Simulation summary

crystal & method & remark & log10 k$_{uni}$ (s⁻¹) in the high-pressure limit at 200 °C & log10 k$_{uni}$ (s⁻¹) in the high-pressure limit at 300 °C & log10 k$_{uni}$ (s⁻¹) in the high-pressure limit at 400 °C \\
\hline
gas-phase reaction Lu(OiPr)3 → LuH(OiPr)2 + Me2CO & transition-state theory on ωB97M-V//PBE0-D3(BJ) & not checked against measurements; the saddle lies below the separated products & -4.4 & -0.2 & 2.6 \\
gas-phase reaction P(iPr)3 → PH(iPr)2 + propene & transition-state theory on ωB97M-V//PBE0-D3(BJ) & not checked against measurements & -20.2 & -14.3 & -10.1 \\
gas-phase reaction SiH3(OiPr) → SiH4 + Me2CO & transition-state theory on r2SCAN-D4//PBE0-D3(BJ) & not checked against measurements & -16.7 & -11.6 & -7.9 \\
gas-phase reaction Te(OtBu)2 → Te(OH)(OtBu) + Me2C=CH2 & transition-state theory on ωB97M(2)//PBE0-D3(BJ) & not checked against measurements & -10.7 & -6.3 & -3.3 \\
gas-phase reaction Ta(NtBu)(OiPr)3 → Ta(NtBu)H(OiPr)2 + Me2CO & transition-state theory on PBE0-D3(BJ) & not checked against measurements; the saddle lies below the separated products & -7.6 & -3.8 & -1.2 \\
gas-phase reaction ZnH(NMe2) → ZnH2 + MeN=CH2 & transition-state theory on PBE0-D3(BJ) & not checked against measurements & -5.5 & -2.1 & 0.2 \\
gas-phase reaction Mo(NEt2)4 → Mo(NHEt)(NEt2)3 + C2H4 & transition-state theory on ωB97M-V//PBE0-D3(BJ) & not checked against measurements & -17.1 & -11.7 & -7.8 \\
gas-phase reaction Si(OtBu)4 → Si(OH)(OtBu)3 + Me2C=CH2 & transition-state theory on ωB97M(2)//PBE0-D3(BJ) & not checked against measurements & -11.6 & -7.1 & -3.8 \\
gas-phase reaction SnH3(NiPr2) → SnH2 + HNiPr2 & transition-state theory on ωB97M-V//PBE0-D3(BJ) & not checked against measurements & -7.8 & -4.1 & -1.5 \\
the gas-phase reaction La(NHMe)3 → LaH(NHMe)2 + HN=CH2 & transition-state theory on ωB97M-V//PBE0-D3(BJ) & not checked against measurements; the saddle lies below the separated products & -3.5 & 0.4 & 3.1 \\
gas-phase reaction Ta(NMe2)5 → TaH(NMe2)4 + MeN=CH2 & transition-state theory on r2SCAN-D4//PBE0-D3(BJ) & not checked against measurements; the saddle lies below the separated products & -4.2 & -1.2 & 1.0 \\
gas-phase reaction Si(iPr)(OMe)3 → SiH(OMe)3 + propene & transition-state theory on r2SCAN-D4//PBE0-D3(BJ) & not checked against measurements & -23.8 & -17.4 & -12.9 \\
gas-phase reaction InH2Cl → InH + HCl & transition-state theory on r2SCAN-D4//PBE0-D3(BJ) & not checked against measurements & -4.6 & -1.4 & 0.8 \\
gas-phase reaction PH2F → PH + HF & transition-state theory on CCSD(T)//PBE0-D3(BJ) & not checked against measurements; the products need a change of spin & -20.6 & -14.5 & -10.2 \\
gas-phase reaction BMe2Et → BHMe2 + C2H4 & transition-state theory on ωB97M-V & not checked against measurements & -4.6 & -1.7 & 0.4 \\
gas-phase reaction Ta(NEt)Et3 → Ta(NEt)HEt2 + C2H4 & transition-state theory on CCSD(T)//ωB97M-V & not checked against measurements; the saddle lies below the separated products & -1.2 & 1.1 & 2.7 \\
gas-phase reaction PH2(SH) → PH + H2S & transition-state theory on CCSD(T)//PBE0-D3(BJ) & not checked against measurements; the products need a change of spin & -13.5 & -8.7 & -5.4 \\
gas-phase reaction Mg(OiPr)2 → MgH(OiPr) + Me2CO & transition-state theory on ωB97M(2)//PBE0-D3(BJ) & not checked against measurements; the saddle lies below the separated products & 0.1 & 2.5 & 4.2 \\
gas-phase reaction GeH3(NH2) → GeH2 + NH3 & transition-state theory on CCSD(T)//PBE0-D3(BJ) & not checked against measurements & -13.4 & -8.7 & -5.4 \\
gas-phase reaction AsH2(NiPr2) → AsH3 + iPrN=CMe2 & transition-state theory on CCSD(T)//PBE0-D3(BJ) & not checked against measurements & -13.1 & -8.4 & -5.2 \\
gas-phase reaction InH2(tBu) → InH + isobutane & transition-state theory on ωB97M(2)//ωB97M-V & not checked against measurements & -9.6 & -5.5 & -2.6 \\
gas-phase reaction SbH2(NHMe) → SbH3 + HN=CH2 & transition-state theory on PBE0-D3(BJ) & not checked against measurements & -19.8 & -14.1 & -10.0 \\
the gas-phase reaction In(tBu)3 → InH(tBu)2 + Me2C=CH2 & transition-state theory on r2SCAN-D4//PBE0-D3(BJ) & not checked against measurements & -2.1 & 0.6 & 2.4 \\
gas-phase reaction AlH2(OiPr) → AlH3 + Me2CO & transition-state theory on ωB97M(2)//PBE0-D3(BJ) & not checked against measurements; the saddle lies below the separated products & -2.6 & 0.9 & 2.7 \\
gas-phase reaction P(NMe2)3 → PH(NMe2)2 + MeN=CH2 & transition-state theory on CCSD(T)//PBE0-D3(BJ) & not checked against measurements & -16.1 & -10.8 & -7.2 \\
gas-phase reaction Hf(MeCp)2Me(OMe) → Hf(MeCp)2HMe + HCHO & transition-state theory on ωB97M-V//PBE0-D3(BJ) & not checked against measurements & -13.9 & -9.3 & -5.9 \\
the gas-phase reaction Ge(iPr)Cl3 → GeHCl3 + propene & transition-state theory on CCSD(T)//PBE0-D3(BJ) & not checked against measurements & -27.6 & -20.5 & -15.4 \\
the gas-phase reaction TeH(NMe2) → Te + HNMe2 & transition-state theory on CCSD(T)//PBE0-D3(BJ) & not checked against measurements; the products need a change of spin & -1.8 & 0.8 & 2.6 \\
gas-phase reaction La(NEtMe)3 → LaH(NEtMe)2 + MeN=CHMe & transition-state theory on PBE0-D3(BJ) & not checked against measurements; the saddle lies below the separated products & 0.3 & 3.8 & 5.5 \\
gas-phase reaction BiH2Me → BiH + CH4 & transition-state theory on ωB97M(2)//PBE0-D3(BJ) & not checked against measurements; the products need a change of spin & -3.5 & -0.5 & 1.6 \\
gas-phase reaction Ga(OEt) → Ga(OH) + C2H4 & transition-state theory on ωB97M(2)//PBE0-D3(BJ) & not checked against measurements & -16.2 & -10.9 & -7.2 \\
gas-phase reaction La(iPr)3 → LaH(iPr)2 + propene & transition-state theory on ωB97M(2)//PBE0-D3(BJ) & not checked against measurements; the saddle lies below the separated products & 5.8 & 7.1 & 8.1 \\